Bi2In2Sb2Te9 (space group Cm), sheet, 1 layer / r2SCAN+D3(BJ) (remark: doubtful) / electron affinity (EA) 4.79 eV
HfO2 (space group Pmn21), (100) surface, 3.4 Å film / DFT-r2SCAN / electron affinity (EA) 2.94 eV [expt.: HfO2 (phase not stated): electron affinity 2.7 eV]
NbO₅Ta (space group P2₁/m), (010)-oriented surface, 9.6 Å thick film / DFT-PBEsol / electron affinity (EA) 4.12 eV
I₂NbSe₂ (space group C2/m), atomically thin sheet, layer count 2 / r2SCAN+D3(BJ) / electron affinity (EA) 4.13 eV
MnO₈Pt₃, chromium-for-platinum substitution in a sheet, 1 in every 9 substituted / HISS / electron affinity (EA) 6.67 eV
Mo₂S₃Te (space group P2/m), atomically thin sheet, layer count 3 / SCAN+rVV10 (remark: doubtful) / electron affinity (EA) 4.84 eV
ILaTl (space group P-3m1), atomically thin sheet, layer count 2 / r2SCAN+rVV10+SOC / electron affinity (EA) 3.54 eV
Br₅Cs₂Ni (space group I4mm), (100)-oriented surface, 7.5 Å thick film / DFT-HSE06 / electron affinity (EA) 5.58 eV
theta-Al₂O₃ (space group C2/m), (100)-oriented surface, 11.5 Å thick film / DFT-PBEsol / electron affinity (EA) 2.58 eV [expt.: Al2O3 (phase not stated): electron affinity 1.92 eV]
BiGaO₃ (space group R-3), (11-20)-oriented surface, 7.8 Å thick film / DFT-PBEsol / electron affinity (EA) 3.41 eV
Mg2GeO4 (space group Fddd), (001) surface, 8.1 Å film / vdW-DF2 / electron affinity (EA) 4.31 eV
As₂O₆Ra (space group P-31m), (10-11)-oriented surface, 10.4 Å thick film / HISS+SOC / electron affinity (EA) 2.67 eV